DFT results

HSE06 at r²SCAN's lattice predicts that N in an interstitial position paired with O in an interstitial position in 4H-SiC [No. 186] (4H polytype, charge -1, Cs symmetry, local vibrational mode: the highest of 5, mainly a stretch of C-N) has a harmonic wavenumber ν̃ of 1300 1/cm.

PBEsol predicts that the band of the skeletal bend at CH bonded to two C and Ru (mixed with the antisymmetric Ru-C stretch of CH bonded to two C and Ru; one mode per cell) at the reacting site after the step O-H* + Ru(EtCp)(dmpd) → O-Ru(EtCp)* + Hdmpd (dmpd = 2,4-dimethylpentadienyl) on α-cristobalite SiO2(101) slab bearing 4.9 single silanols (≡Si-OH) per square nanometer of surface (cell covering 1.6 square nanometres) (remark: such values missed their lab check in r2SCAN+rVV10; the product may have lower forms) has a band position (harmonic approximation) of 564 1/cm.

ωB97X-D3(BJ) predicts that gaseous TaH2Cl⁺ (doublet, cation of: chlorodihydridotantalum) has an ω_harm (mode 1 of 6, numbered by increasing wavenumber) of 406 1/cm, an ω_harm (mode 2 of 6, numbered by increasing wavenumber) of 470 1/cm, an ω_harm (mode 3 of 6, numbered by increasing wavenumber) of 502 1/cm, an ω_harm (mode 4 of 6, numbered by increasing wavenumber) of 738 1/cm, an ω_harm (mode 5 of 6, numbered by increasing wavenumber) of 2019 1/cm and an ω_harm (mode 6 of 6, numbered by increasing wavenumber) of 2025 1/cm.

r²SCAN+rVV10 predicts that the band of the Si-H stretch of SiH bonded to four Si (one mode per cell) at the reacting site after the step BH3(g) → BH2* + H* (at an adatom and the nearest rest atom (bare Si and bare Si)) on clean Si(111)-2×2 with adatoms (cell covering 1.5 square nanometres) (remark: the product may have lower forms) has a band position (harmonic approximation) of 2120 1/cm, an anharmonic wavenumber estimated from a Morse potential of 2036 1/cm and a harmonic wavenumber ν̃ of the deuterated analogue (D instead of H) of 1527 1/cm.

PBEsol gives the band of the antisymmetric Ga-N stretch of NH bonded to three Ga (mixed with the skeletal bend at NH bonded to three Ga; skeletal bend at Ga bonded to four N; 11 modes per cell) on GaN(10-10) with all Ga on-top sites singly occupied by NH2 and all N on-top sites by H (cell covering 1.0 square nanometres) (remark: less sure, as it couples to atoms that were held) a mean harmonic wavenumber weighted by IR intensity of 567 1/cm.

PBEsol predicts that the band of the antisymmetric N-H stretch of NH2 bonded to Si (2 modes per cell) at the reacting site after the step N-H* + Hf(NEtMe)4 → N-Hf(NEtMe)3* + HNEtMe on β-Si3N4(0001) with 6.0 NH2/nm² and 6.0 NH/nm² (cell covering 1.5 square nanometres) (remark: such values missed their lab check in r2SCAN+rVV10; the product may have lower forms) has a mean harmonic wavenumber weighted by IR intensity of 3493 1/cm.

rev-vdW-DF2 predicts that the band of the bend of OH bonded to Hf (one mode per cell) at the reacting site before the step O-H* + WF6 → O-WF5* + HF on OH-covered monoclinic HfO2(-111) (2.3 terminal OH nm⁻², 2.3 bridging OH nm⁻²) (cell covering 1.3 square nanometres) (remark: such values missed their lab check in r2SCAN+rVV10) has a band position (harmonic approximation) of 682 1/cm.

rev-vdW-DF2 gives the band of the rock of CH3 bonded to C (the highest in wavenumber of 3 such; one mode per cell) at the reacting site after the step AsH2C(CH3)3(g) → AsHC(CH3)3* + H* (at two bonded surface atoms (bare Al and bare As)) on clean AlAs(110) (1.4 nm² cell) (remark: the product may have lower forms) a band position (harmonic approximation) of 1138 1/cm.

ωB97X-D3(BJ) gives gaseous SiOF2 (name: difluorooxosilicon) an ω_harm (mode 1 of 6, numbered by increasing wavenumber) of 340 1/cm, an ω_harm (mode 2 of 6, numbered by increasing wavenumber) of 350 1/cm, an ω_harm (mode 3 of 6, numbered by increasing wavenumber) of 374 1/cm, an ω_harm (mode 4 of 6, numbered by increasing wavenumber) of 840 1/cm, an ω_harm (mode 5 of 6, numbered by increasing wavenumber) of 1001 1/cm and an ω_harm (mode 6 of 6, numbered by increasing wavenumber) of 1351 1/cm.

PBEsol at r²SCAN's lattice predicts that a native O interstitial paired with a native O interstitial in bixbyite In2O3 [No. 206] (charge 0, C1 symmetry, local vibrational mode: the highest of 2, mainly a stretch of O-O) (remark: its lab check passed, but had no case like this) has a harmonic wavenumber ν̃ of 915 1/cm.

ωB97X-D3(BJ) predicts that gaseous Ta(NH2)⁺ (quartet, cation of: amidotantalum) (remark: a ground state's spin is unsure) has an ω_harm (mode 1 of 6, numbered by increasing wavenumber) of 538 1/cm, an ω_harm (mode 2 of 6, numbered by increasing wavenumber) of 636 1/cm, an ω_harm (mode 3 of 6, numbered by increasing wavenumber) of 756 1/cm, an ω_harm (mode 4 of 6, numbered by increasing wavenumber) of 1534 1/cm, an ω_harm (mode 5 of 6, numbered by increasing wavenumber) of 3498 1/cm and an ω_harm (mode 6 of 6, numbered by increasing wavenumber) of 3563 1/cm.

r²SCAN+rVV10 gives a loss peak (mostly the O-H stretch of OH bonded to two Al) in the infrared difference spectrum (after less before, reacting groups only, field normal to the surface, 20 cm-1 line width) of the step O-H* + SiCl4 → O-SiCl3* + HCl on hydroxylated α-Al2O3(0001) surface with 15.3 bridging OH groups per nm² (cell covering 1.4 square nanometres) (remark: such values missed their lab check in r2SCAN+rVV10; the product may have lower forms) a band position (harmonic approximation) of 3865 1/cm.